First-principles data

| compound | system | functional | remark | result |
|---|---|---|---|---|
| WI4 adsorbed on Si-terminated tetragonal WSi2(112) | - | detailed balance with unit sticking on rev-vdW-DF2 | this method missed its lab check on binding energies; the surface itself rearranges; some starts fell apart, so it may be short-lived | log10 k_des (s⁻¹) at 200 °C -21.9; log10 k_des (s⁻¹) at 300 °C -15.0; log10 k_des (s⁻¹) at 400 °C -10.1 |
| InGaZnO4 in the amorphous state | Ga atom (bonded to 4 O; 3.54 Å from the defect) at an O vacancy (charge +2; the missing O was bonded to 1 Ga and 3 Zn; nearest metals Zn at 2.1 Å, Zn at 2.6 Å, Zn at 2.7 Å, Ga at 2.9 Å and In at 3.5 Å) | HSE06 on r²SCAN geometries | such values missed their lab check; a learned potential made the glass | C_Q (e²qQ/h) of ⁷¹Ga 19.0 MHz |
| single substitutional Ni impurity in the surface plane of Rh(111) | - | r²SCAN+rVV10 on rescaled rev-vdW-DF2 geometries | the same calculation in rev-vdW-DF2 missed its lab check on pure metals; the slab may have a lower magnetic state | formation energy of substitutional Ni with respect to elemental solid Rh and ferromagnetic bulk Ni 0.18 eV; energy change on moving the impurity to this site from an equivalent site 4.3 Å below the surface -0.18 eV |
| wurtzite AlN with Ca on 8.33% of the cation sites and Zr on 8.33% of the cation sites | (0001) film at -2% biaxial strain, one quasi-random Al40Ca4Zr4N48 cell | DFT (PBEsol) | not checked against measurements | a-axis lattice constant 3.149 Å; lattice constant c 5.131 Å |
| second transition state in the aqueous cleavage of the Si-Ge bond of Si(OSiH3)2(GeH3)-GeH3 (a cluster model of SiGe under its native oxide) by water | 3 further explicit waters, in pure water, direct path with no adduct; at this point: H transfer | ωB97M-V/SMD//B3LYP-D4 | - | IAO atomic charge at the Si centre 1.55 e; IAO charge on the leaving Ge -0.18 e |
| bare (110) face of tungsten | reaction APTES → C9H22NO3Si* + H* (by C-H scission; APTES = (3-aminopropyl)triethoxysilane), supercell area of 1.13 nm² | rev-vdW-DF2//r²SCAN+rVV10 | r2SCAN+rVV10 missed its lab check on barriers | surface reaction barrier starting from the adsorbed state 0.37 eV; energy of the transition state with respect to the separated reactants -2.09 eV |
| amorphous oxide with a metal composition of In:Ga:Zn = 1:3:2 | O atom (of a hydroxyl; neighbours Zn at 1.97 Å (which has 4 O), In at 2.11 Å (6 O); H at 0.984 Å; 0.98 Å from the defect) at interstitial H (charge +1; as a hydroxyl; nearest metals Zn at 2.5 Å, In at 2.7 Å, Zn at 2.8 Å, Ga at 3.0 Å and Zn at 3.0 Å), broadening = 1 eV, energy calibrated to expt. ZnO peak | LAK with a full core hole on r²SCAN geometries | not checked against measurements; a learned potential made the glass | absorption cross-section at the only O K-edge peak 1.58 Mb |
| Si(110), with one H on each top Si atom | etch step (*Si)(*SiH)2SiH + H2O(g) → (*SiH)2SiH(OH) + *SiH (H2O breaking the Si-Si back bond), 1.25 nm² cell | HSE06-D3(BJ)//r²SCAN+rVV10 with a CCSD(T) cluster correction | r2SCAN+rVV10 missed its lab check on barriers | E_act (adsorbed reactants → TS) 1.64 eV; energy of the transition state with respect to the infinitely separated reactants 1.53 eV; backward activation energy E_a,b 1.66 eV; effective barrier (largest energy rise from an earlier to a later state along the pathway) 1.64 eV |
| gaseous SbH3 | - | PBE0-D3(BJ) | - | dipole moment 0.26 D; HOMO level -7.52 eV; calculated HOMO–LUMO gap 7.17 eV; zero-point energy (ZPE) 50.2 kJ/mol; S° at T = 298 K 233 J/(mol K); harmonic IR peak position of the most intense band 1971 cm⁻¹ |
| gas-phase dissociation Fe(dmbd)(CO)2 → Fe(dmbd)(CO) + CO | dmbd: 2,3-dimethylbutadiene | r²SCAN-D4//ωB97X-D3(BJ) | not checked against measurements; a ground state's spin is unsure | bond cleavage energy at 0 K 1.65 eV |
| reaction cyclo[C(CF3)CHC(CF3)OSiHO]* → SiHOC(CF3)(CHC(CF3)(O))* on Ir(211) | - | RPBE//rev-vdW-DF2 | - | intrinsic activation energy of the surface step, from the adsorbed reactant 0.75 eV |
| amorphous Ta2O5 with 4.7 OH per nm² | reaction O-H* + HfCp2Cl2 → O-Hf(C5H5)2Cl* + HCl (HfCp2Cl2 = dichlorobis(cyclopentadienyl)hafnium), 1.27 nm² cell, gas at 10 Pa | transition-state theory on optB88-vdW//r²SCAN+rVV10 | not checked against measurements; one patch of a glass that a learned potential made; the slab has a lower form; with estimated vibrations | base-10 logarithm of the product desorption rate constant in s⁻¹ at 250 °C 12.8 |